[rev-vdW-DF2] AlH3(N(CH3)3) adsorbed on Al-terminated RuAl(100) precovered with 13.0 F per nm², in-plane cell area 1.07 nm² (remark: the layer rearranges into a higher form than its reference, and a lower one may exist; an adsorbed state may be short-lived): d_min(Al_ads-Al_surf) = 2.83 Å, shortest H–Al bond length between adsorbate and surface = 1.73 Å, shortest H–Ru bond length between adsorbate and surface = 1.60 Å, Al–N bond length in the adsorbate = 1.99 Å, length of the longest C-N bond within the adsorbed species = 1.50 Å, length of the longest Al-H bond within the adsorbed species = 1.83 Å
[harmonic transition-state theory on optB88-vdW//rev-vdW-DF2] reaction Al(N(CH3)2)(C2H5)* → Al(N(CH3)2)* + C2H5* on Al-terminated D023-ZrAl3(110) (remark: the same calculation in rev-vdW-DF2 missed its lab check on barriers): decadic logarithm of the forward rate coefficient in s⁻¹ at 200 °C = 4.7, decadic logarithm of the forward rate coefficient in s⁻¹ at 300 °C = 6.1, decadic logarithm of the forward rate coefficient in s⁻¹ at 400 °C = 7.1, log10 of the reverse rate constant in s⁻¹ at 300 °C, per site at unit coverages = 11.3
[harmonic transition-state theory on optB88-vdW//rev-vdW-DF2] the reaction N2H4* → 2 NH2* on Mo(321) precovered with 2.7 CH2CHCH2 per nm², 1.11 nm² cell (remark: the same calculation in rev-vdW-DF2 missed its lab check on clean surfaces' barriers; the layer rearranges into a higher form than its reference, and a lower one may exist): decadic logarithm of the forward rate coefficient in s⁻¹ at 200 °C = 13.0, decadic logarithm of the forward rate coefficient in s⁻¹ at 300 °C = 13.1, decadic logarithm of the forward rate coefficient in s⁻¹ at 400 °C = 13.1
[r2SCAN ΔSCF] a-InGaO (In:Ga = 3:1), O atom (neighbours In at 2.13 Å (which has 5 O), In at 2.17 Å (6 O), In at 2.33 Å (4 O), In at 2.33 Å (6 O); 2.11 Å from the defect) at an O vacancy holding one H (charge -1; as H on metal; the missing O was bonded to 3 In and 1 Ga; nearest metals In at 1.9 Å, In at 2.0 Å, Ga at 2.1 Å, In at 2.7 Å and Ga at 3.7 Å) (remark: not checked against measurements; a learned potential made the glass; it may ionize in a larger cell; metals trap two of the electrons, and in HSE06 such forms are almost never as stable as charge +1; without the cell's charged background, about 0.2 eV higher per unit of positive charge): XPS chemical shift ΔE_b of the O 1s level relative to its mean in the defect-free film = -0.25 eV
[ωB97M-V/SMD//B3LYP-D4 with no outer waters] complexation reaction [Sn(C₂H₃O₂)(OH)₃(H₂O)₂] + C₂H₄O₂ ⇌ [Sn(C₂H₃O₂)₂(OH)₂(H₂O)₂] + H₂O in aqueous medium, ligand, in any protonation state: acetate (remark: not checked against measurements, and ωB97M-V/SMD's mean absolute error on binding constants is 9.3 log units): log10 equilibrium constant (25 °C) = 1.7, standard reaction Gibbs energy at 25 °C = -9.7 kJ mol⁻¹
[r2SCAN+rVV10 with HSE06 band edges] monoclinic arsenic tritelluride, C interstitial defect (Cᵢ) (remark: a lower state may be missing; spin-orbit coupling matters here, and is left out; this method missed its lab check): (+2/+1) charge transition level above the VBM = 0.34 eV, (+2/+1) charge transition level below the CBM = 0.42 eV
[HISS] N vacancy near the interface of SiO2 on Si3N4 (model 2), 6.3 Å into the a-Si₃N₄ layer from interface 2, bonded to 3 Si, E_F at E_V(a-Si₃N₄), reference: N₂ molecules (remark: one site in one model; the defect moves or rebonds away from this site; not converged with the cell's size; not checked against measurements): formation energy of the -2 charge state = 11.36 eV, formation energy of the -3 charge state = 15.99 eV
[optB86b-vdW on r2SCAN geometries] RuSi (ruthenium monosilicide) (space group Pm3̄m, cubic), Zn at the Ru position (Zn(Ru)), Δμ_i ≤ 0 and vacancy E_f ≥ 0 as the only bounds on the rich limits, no limits from other compounds (remark: not checked against measurements): defect formation energy of dissolved Zn, Ru-rich chemical potentials, bulk Zn reference = 2.61 eV, defect formation energy of dissolved Zn, Si-rich chemical potentials, bulk Zn reference = 2.01 eV
[DD-PBE0 on HSE06 geometries] β-Ga2O3 (space group C2/m), C on O's site next to Mg on Ga's site, charge 0, spin 1/2, on the O site with 3 Ga at a mean 1.91 Å and the Ga site with 6 O at a mean 2.00 Å, about C1 symmetry, nucleus: Mg with 5 O at 1.98 to 2.10 Å, part of the defect, 2.74 Å from the atom with the most spin (remark: the isotropic part lacks core polarization): isotropic part of the ²⁵Mg hyperfine tensor = -3.42 MHz, anisotropic ²⁵Mg hyperfine coupling constant b (A∥ = a + 2b) = -0.69 MHz
[rev-vdW-DF2//r2SCAN+rVV10] AlN (101̄0) surface, otherwise clean, reaction Ga(CH3)2* + H* → GaCH3* + CH4(g) (elimination from an adsorbed fragment; the group's CH3 leaves with the other site's H) at two bonded surface atoms (Al-H and N-Ga(CH3)2), A = 1.23 nm² per surface cell (remark: not checked against measurements; the forward barrier counts from a state in which a bond has already changed; the surface rearranged as it relaxed): barrier height with respect to an intermediate = 1.48 eV, E_a,rev (from adsorbed products) = 0.89 eV
[HSE06 (partly with r2SCAN force constants) + T-matrix and Boltzmann transport] 3C-SiC (space group F-43m), I on C's site, charge +1, no free-carrier scattering, 1e20 defects/cm³ (remark: the same calculation in r2SCAN missed its lab check on dopants that give free carriers; the defect's scattering is probably a little low; may not be converged in the phonon mesh; from a small supercell, whose images affect the defect strongly): phononic thermal conductivity k_ph at 200 K = 220 W/(m K), phononic thermal conductivity k_ph at 400 K = 151 W/(m K), phononic thermal conductivity k_ph at 600 K = 116 W/(m K)
[LAK on r2SCAN geometries] a-GaZnO (Ga:Zn = 5:1), Ga atom (neighbours O at 1.84, 1.89 and 1.90 Å; H at 1.53 Å; nearest metal Zn at 2.83 Å; 1.53 Å from the defect) at an O vacancy holding one H (charge +1; as H on metal; the missing O was bonded to 3 Ga; nearest metals Ga at 1.7 Å, Ga at 2.7 Å, Ga at 2.8 Å, Ga at 3.1 Å and Ga at 3.4 Å) (remark: such values missed their lab check; a learned potential made the glass): ⁷¹Ga NMR quadrupolar coupling parameter C_Q = -29.4 MHz, quadrupolar asymmetry = 0.47
[r²SCAN] anatase TiO₂:Ge (I41/amd) with Ge_Ti on 3.12% of Ti sites, 9.1×10²⁰ cm⁻³, periodically repeated neutral dopants, lattice constants fixed at the undoped r2SCAN values, no SOC (remark: not checked against measurements): ΔE_V on doping (host-core aligned) = 0.005 eV, valence-band-edge spectral weight after doping = 99 %, germanium character of the valence band edge = 0.0 %, doping-induced conduction band edge shift (aligned at the host cores) = 0.043 eV, conduction-band-edge spectral weight after doping = 94 %, Ge contribution to the conduction band minimum = 0.0 %
[r²SCAN] a-InZnO (In:Zn = 1:5), Zn atom (bonded to 4 O; 2.73 Å from the defect) at interstitial H (charge -1; as a hydroxyl; nearest metals Zn at 2.4 Å, Zn at 2.4 Å, Zn at 2.4 Å, Zn at 2.6 Å and Zn at 2.7 Å) (remark: not checked against measurements; a learned potential made the glass; metals trap two of the electrons, and in HSE06 such forms are almost never as stable as charge +1; includes a lasting rearrangement of the glass; without the cell's charged background, about 0.2 eV higher per unit of positive charge; with the core hole its sign may differ): initial-state ΔBE(Zn 1s) vs. the Zn mean in the defect-free film = 0.17 eV, initial-state ΔBE(Zn 1s) vs. the same atom without the defect = 0.27 eV
[optB88-vdW//rev-vdW-DF2] the reaction CH3CH2I* → CH2CH2I* + H* on Ir(111) precovered with 11.6 F per nm², 1.03 nm² cell (remark: the same calculation in rev-vdW-DF2 missed its lab check on clean surfaces' barriers): E_a from the adsorbed reactant = 1.07 eV, reverse activation barrier from the separately adsorbed products = 0.99 eV, transition-state energy relative to that on the clean surface, both referenced to the gas phase = -0.49 eV
[RPBE//rev-vdW-DF2] reaction Rh(EtCp)(chd)* → Rh(EtCp)* + chd* on Rh(211) precovered with 7.9 O per nm², 1.78 nm² cell, chd: 1,3-cyclohexadiene (remark: the layer rearranges into a higher form than its reference, and a lower one may exist; an adsorbate's ring lies on the surface, and has nearly left its metal; the reactant is unbound in this method, so this means little): E_a from the adsorbed reactant = 0.07 eV
[PBEsol] hydroxylated bixbyite Y2O3(111), with 3.1 bridging OH per nm², band of the antisymmetric C-H stretch of CH3 bonded to Si (6 modes per cell) at the reacting site after the step O-H* + SiMe3(NMe2) → O-SiMe3* + HNMe2, 1.9 nm² cell (remark: not checked against measurements; the product may have lower forms): out-of-plane IR intensity per cell = 21 km/mol
[r2SCAN+rVV10] vacancy-compensated Al-doped HfO₂ in the antipolar Pbca structure, 12.5% Al on cation sites, 3.12% V_O on O sites, epitaxially strained to the (001) plane of the polar phase at 0% biaxial strain, in its own lowest-energy orientation, single Hf₂₈Al₄O₆₂ SQS: ECN of Al = 5.2, average bond distance of Al to its bonded neighbors = 1.941 Å, ECN of Hf = 6.6, average bond distance of Hf to its bonded neighbors = 2.127 Å, ECN of O = 3.3, average bond distance of O to its bonded neighbors = 2.099 Å
[r²SCAN] near-interface Ge dangling bond (back bonds: 2 Ge, 1 O) in SiO₂ on Ge(001), 0.6 Å into the Ge from interface 1, Fermi level at the VBM of Ge, against H₂ molecules (remark: one site in one model; not checked against measurements): formation energy relative to the H-passivated site (q = +1) = 0.97 eV, formation energy relative to the H-passivated site (q = 0) = 0.83 eV, formation energy relative to the H-passivated site (q = -1) = 0.64 eV
[r2SCAN+rVV10] (1̄11) facet of monoclinic HfO₂ hydroxylated to 2.3 terminal and 2.3 bridging OH sites per nm², band of the O-H stretch of weakly hydrogen-bonded OH bonded to two Hf (one mode per cell) at the reacting site after the step O-H* + SiH3(NSi2H6) → O-SiH3* + disilazane, in-plane cell area of 1.3 nm² (remark: the product may have lower forms): mean bond distance of the stretching bonds = 0.973 Å, longitudinal Cartesian force constant between the bonded atoms = 44.6 eV/Å², d_HB(H···O) = 2.20 Å
[HISS] an interstitial O2 molecule in amorphous In-Ga-Zn oxide (In:Ga:Zn = 1:1:2) (remark: a learned potential made the glass; not checked against measurements; it may sooner change its charge at most sites; a lower hop is often missed; one hop doesn't show how mobile it is; the sites that gave a value needn't be typical): standard deviation σ over sites neighbouring voids of the smallest energy barrier for O₂ to reach another site in one jump in the 0 charge state = 0.52 eV
[ωB97X-D3(BJ) (ωB97X-V for some structures)] WCl₆ + H₂O₂ → W(OOH)Cl₅ + HCl (gas-phase protonolysis): entropy of the singlet transition state relative to the separated reactants at 298 K and 1 bar = -151.3 J/(mol K), change in zero-point energy on going from the free reactants to the singlet transition state = -8.3 kJ mol⁻¹
[LAK with a full core hole on r2SCAN geometries] amorphous In-Ga oxide (In:Ga = 1:2), O atom (neighbours Ga at 1.81 Å (which has 4 O), Ga at 1.95 Å (5 O), In at 2.22 Å (6 O); 2.66 Å from the defect) at an O vacancy (charge 0; the missing O was bonded to 1 In and 3 Ga; nearest metals Ga at 1.6 Å, Ga at 1.7 Å, Ga at 2.3 Å, In at 2.7 Å and Ga at 3.2 Å) (remark: such values missed their lab check; a learned potential made the glass): shift in the O K-edge absorption threshold with respect to the same atom without the defect = -0.59 eV, E_centroid(with defect) − E_centroid(without defect) for the same atom's O K-edge absorption = -0.18 eV
[HSE06 at r2SCAN's lattice] wurtzite GaN (space group P63mc), Mn on Ga's site next to Si on Ga's site, charge 0, Cs symmetry, local vibrational mode: the 3rd highest of 8, mainly a stretch of N-Si (remark: may lie within the host's longitudinal optical band): harmonic wavenumber = 775 cm-1
[r2SCAN+rVV10] Li-Nb codoped zincblende GaN with 16.7% and 16.7% of the cations replaced, respectively, cell and ions relaxed to zero stress, single Ga₃₂Li₈Nb₈N₄₈ SQS cell (remark: not checked against measurements): cell length a = 4.556 Å
[r2SCAN+rVV10] chlorinated (110) surface of rutile TiO₂ bearing 2.6 Cl/nm² at terminal sites and 2.6 Cl/nm² at bridging sites, etch step *TiCl + HF(g) → *TiCl-F + H (on 1 O) (HF splitting its H-F bond), surface area of 1.15 nm² per cell (remark: includes the strain of a crowded layer; sensitive to the slab's thickness): ZPE correction to E_ads before reaction = 0.06 eV
[RPBE//rev-vdW-DF2] the reaction TaCl5* → TaCl4* + Cl* on Al-terminated Al3Ta(110) precovered with 17.2 H per nm², 1.4 nm² cell (remark: the surface itself rearranges; the search may have missed a lower arrangement of the layer; may include a further rebuilding of the surface; any barrier to entering the layer is left out): apparent activation barrier, referenced to the gas-phase reactant = -0.23 eV
[r2SCAN+rVV10] Si₅₂N₅₆H₁₆ model of Si-rich a-SiN:H with 13% hydrogen content, reaction Si-H + H2 → Si-H + H2 of one molecule with one Si-H bond, at one 1.49 Å bond picked as typical, with the attacked Si bonded to 1 H, 1 N and 2 Si, and the leaving H to 1 Si, with the molecule beside it, before it reacts (remark: the glass is a bond-switching model): r(Si_attacked–H_leaving) = 1.49 Å, Si–H distance (attacked atom to the molecule's attacking atom) = 3.27 Å, r(attacking H···transferred H) = 0.75 Å, distance between the leaving H and the transferred H = 3.49 Å
[r2SCAN+rVV10] single Sc atom on freestanding 1T-PtS₂ monolayer with two S vacancies at nearest sites on opposite faces, at its adsorption site: Bader charge of Sc = 1.74 e, Hirshfeld spin population of Sc, N↑ − N↓ = 0.07 μB, total spin magnetic moment = 1 μB, shortest Sc–Pt interatomic distance = 2.46 Å, shortest Sc–S interatomic distance = 2.49 Å
[r2SCAN-D4/SMD//B3LYP-D4] aqueous Al-N scission with HF₂⁻ as the etching species (Al(OH)₂(H₂O)-NHAl(OH)₂(H₂O) cluster for AlN), 1 M etchant, 3 more waters treated explicitly, bond from the metal to the incoming group forms first (remark: this method missed its lab check; includes the metal's uptake of water; the metal may hold too few waters; forms with a further bridge, which can be much lower, were left out): ΔG of the product complex vs. separated reactants (25 °C) = -120.9 kJ mol⁻¹
[r2SCAN+rVV10] BSG (Si₃₀B₈O₇₂, B:Si = 4:15), one NH3 molecule, lowest-energy interstitial site of one cell, centre 2.09 Å from the nearest pristine host atom, shortest contact with the host N···B 1.65 Å (remark: not checked against measurements; the glass is a bond-switching model): dissolution energy (referenced to the free gas, negative if favorable) = -1.07 eV, vibrational zero-point contribution to the solution energy E_sol = 0.18 eV
[HSE06-D3(BJ)//r2SCAN+rVV10] Si₃N₄(0001) (β phase) covered by NH₂ at 6.0 per nm² and NH at 6.0 per nm², etch step (*N)2(*NH)Si(NH2) + HF(g) + MeOH(g) → (*N)2(*NH)SiF + CH3OH(g) + NH3(g) (HF replacing NH2, with MeOH as the proton's relay), surface area of 1.50 nm² per cell (remark: not checked against measurements): reaction energy from the separated reactants to the separated products = -0.89 eV, final-state energy before desorption, relative to the separated reactants = -1.66 eV, energy change on desorption of both gaseous products = 0.77 eV